Computed values

Crystal, Symmetry, Case, Functional, Remark, VBM depth below vacuum [eV]
CuAsTe₃, Cmc2₁, "(100) facet, film 8.5 angstroms in thickness", optPBE-vdW, -, 4.8
Cd₂SnBr₆, C2/m, "free-standing 2D crystal, 2L", HSE06+D3, -, 6.9
MnPt₃O₈, -, "neutral V(O) center (next to 1 Mn and 2 Pt) in a sheet, cell size N_atoms = 36", HISS, not the ground state, 8.7
BaTeO₄, P2₁/c, "(001) facet, film 6.8 angstroms in thickness", MGGAC, -, 5.8
SiSe₂, P4̄m2, "free-standing 2D crystal, 3L", LDA+SOC, -, 5.0
MgCd3STe3, P3m1, "(11-20) surface, 4.5 Å film", DFT-PBEsol, -, 5.7
Ag₂S, P2₁2₁2₁, "(001) facet, film 3.5 angstroms in thickness", DFT (r2SCAN), -, 4.6
MnBiSe2Br, -, "(001) film, about 13 Å thick", DFT (r2SCAN), not the ground state, 4.3
Cd₂Zn₃STe₄, R3m, "(112̄0) facet, film 8.6 angstroms in thickness", DFT-PBEsol, -, 5.4
Sb₆STe₈, -, "neutral V(Te) center (site 2 of 3) in a sheet, cell size N_atoms = 30", hybrid DFT (HSE06), doubtful, 5.4
YSeF, P63/mmc, "(11-20) surface, 3.9 Å film", HISS, -, 7.5
InSeO₃F, P1̄, "(100) facet, film 8.2 angstroms in thickness", DFT-PBEsol, -, 7.6
P₄N₆O, Pnnm, "(010) facet, film 10.3 angstroms in thickness", BLYP, -, 6.3
BiSb₂GaTe₆, Cm, "free-standing 2D crystal, 2L", rVV10, -, 5.0
In₂S₃, Cmc2₁, "free-standing 2D crystal, 2L", HSE06+D3, -, 7.3
CsRbOsO₄, I4̄, "(100) facet, film 13.2 angstroms in thickness", mBEEF, -, 4.3
ferberite (FeWO₄), P2/c, "(001) facet, film 4.9 angstroms in thickness", BEEF-vdW, -, 5.5
AlBN₂, P4̄m2, "(100) facet, film 7.0 angstroms in thickness", LAK, -, 5.8
GaAlSeS, P3̄m1, "free-standing 2D crystal, 2L", HISS, -, 7.1
CaMg₂P₂O₈, P3̄, "(101̄1) facet, film 3.8 angstroms in thickness", AM05, -, 6.9
KLiTlSb, R3m, "(112̄0) facet, film 4.7 angstroms in thickness", hybrid DFT (HSE06), -, 3.9
Ba₂OsH₆, Fm3̄m, "(111) facet, film 18.4 angstroms in thickness", rVV10, -, 2.7
Zn₅S₃Se₂, Imm2, "(010) facet, film 9.7 angstroms in thickness", DFT (r2SCAN), -, 6.0
KAsF₆, R3̄m, "(112̄0) facet, film 3.7 angstroms in thickness", r2SCAN+D3(BJ)-ATM, -, 9.9